Simulation summary

1. EtSH adsorbed on β-Si3N4(0001) with 6.0 OH and 6.0 NH per nm², molecular adsorption, coverage 0.67 nm⁻²: r2SCAN+rVV10 (remark: the surface is metastable, as it has a lower form) d<sub>min</sub>(H···S) for O-H···S hydrogen bonds donated by the surface 2.40 Å
2. non-crystalline InGaZnO<sub>4</sub> formed by cooling at 270 kelvin per picosecond, Ga atom (bonded to 4 O; 3.63 Å from the defect) at interstitial H (charge -1; as a hydroxyl; nearest metals Zn at 2.5 Å, In at 2.5 Å, In at 2.7 Å, Zn at 2.7 Å and Zn at 2.8 Å): r²SCAN (remark: such values missed their lab check; a learned potential made the glass; the structure isn't a minimum in HSE06; it may ionize in a larger cell; metals trap two of the electrons, and in HSE06 such forms are almost never as stable as charge +1; includes a lasting rearrangement of the glass) gallium-71 quadrupolar coupling C_Q 16.0 MHz, η<sub>Q</sub> 0.50
3. bare NiSi (010) substrate (Pnma axes, b < a, c), surface Ni atom (bonded to 5 Si, and to Cl of the adsorbate; level with the adsorbate-free surface's top heavy atom) beside reacted MoCl5 (split into Cl4Mo (on Ni and Si) and Cl (on Si)), adsorption density 0.89 nm⁻²: r2SCAN+rVV10 (remark: the thin slab distorts; the surface is metastable, as it has a lower form; other products may be lower) shortest Ni-Si bond distance 2.32 Å, largest bonded Ni–Si distance 2.52 Å, substrate–adsorbate bond distance d(Ni–Cl) 2.53 Å
4. Al<sub>3</sub>Ru<sub>2</sub> (I4/mmm, No. 139), random vacancies on the Ru sublattice, concentration 8% on the ruthenium sublattice, 3.0 per 100 sites overall: PBEsol ρ 6.62 g/cm³, volume change relative to the perfect crystal with the same number of lattice sites (uncertainty at least 0.5 percentage points) -0.3 %
5. acid hydrolysis of the Si–N bond in the silicon nitride cluster model Si(NH<sub>2</sub>)(OH)<sub>2</sub>-NH<sub>2</sub> by H<sub>3</sub>O⁺ in aqueous solution, associative pathway, 3 additional explicit waters, etchant concentration 1 mol/L: DLPNO-CCSD(T)/CBS//B3LYP-D4 plus ωB97M-V/SMD solvation (remark: this method missed its lab check; the change with temperature is unreliable; ωB97M-V's Si-N barriers are far below those from measured etch rates) per-bond log10 TST rate (rate in s⁻¹) for 1 M etchant at T = 80 °C 8.1, per-bond log10 TST rate (rate in s⁻¹) for 1 M etchant at T = 160 °C 9.0
6. the gas-phase reaction ZnCpMe → ZnMe + Cp: a collision-limit estimate on CCSD(T)//PBE0-D3(BJ) (remark: not checked against measurements) upper limit of log10 k∞ (k∞ in s⁻¹) at 200 °C -17.3, upper limit of log10 k∞ (k∞ in s⁻¹) at 300 °C -10.8, upper limit of log10 k∞ (k∞ in s⁻¹) at 400 °C -6.3
7. Tl (Im-3m), r2SCAN structure: LAK + Boltzmann transport with a constant mean free path (remark: not checked against measurements; the lattice has imaginary phonons at 295 K in one or more functionals) three-axis-averaged transverse orbital Δρ/ρ(0) at Bℓ = 100 T nm (ℓ the mean free path) 0.84 %, three-axis-averaged transverse orbital Δρ/ρ(0) at Bℓ = 1000 T nm (ℓ the mean free path) 19 %, ordinary (orbital) longitudinal magnetoresistance averaged over three axes at a field–mean-free-path product of 100 T nm 0.71 %, ordinary (orbital) longitudinal magnetoresistance averaged over three axes at a field–mean-free-path product of 1000 T nm 10 %
8. amorphous SiO2 with 4.1 OH per nm², MoO2Cl2 adsorbed on a full inhibitor layer of aniline (bound by aniline + OH* → C6H6N* + H2O; 3.4 per nm²), less one molecule per cell,, 1.45 nm² cell, gas at 10 Pa: transition-state theory on optB88-vdW//r2SCAN+rVV10 (remark: not checked against measurements; one patch of a glass that a learned potential made; the slab has a lower form; with estimated vibrations) log10 of the equilibrium fractional coverage by the intact molecule at 400 °C, ignoring reactions -8.1